| Compound | Space group | System | Method | Remark | Result |
|---|---|---|---|---|---|
| CuAu-ordered CuAlS2 | - | (001) surface, terminated by half a layer of Cu, with S beneath, from the bulk band edges | DFT-HSE06 | - | electron affinity 2.66 eV |
| RbUO3Cl | P2_1/m | (101) surface, terminated by Cl (out of UCl), with O, U (out of UCl) and O beneath, from the bulk band edges | DFT-HSE06 | - | valence band maximum below the vacuum level 8.45 eV |
| orthorhombic Sc2Mo3O12 | - | oxygen interstitial | r²SCAN with HSE06 band edges | further charges may be stable | unpaired electron count at charge +2 0.00; unpaired electron count at charge +1 1; unpaired electron count at charge 0 0.00; unpaired electron count at charge -2 0.00 |
| La6OsI10 | P-1 | (010) surface, I-terminated, with I and LaI beneath, from the bulk band edges | DFT-HSE06 | - | electron affinity 3.59 eV |